DFT results

We ran r2SCAN+D3(BJ) on VSnS3Se (P3m1, No. 156) (in the unit cell of VPtS3Se) and found that its frequency of the lowest Γ-point optical mode (negative values denote imaginary frequencies) is 45.23 cm^-1.
We ran DFT-PBEsol on In2Al3As5 (I-4m2) (at 1 GPa) and found that its frequency of the lowest Γ-point optical mode (negative values denote imaginary frequencies) is 46.04 cm^-1.